We ran r2SCAN on ZrAuZn [P-6m2, no. 187] and found that its field gradient Vzz (Au) is 26.3 ×10²¹ V/m² and its field gradient's asymmetry (Au) is 0.00.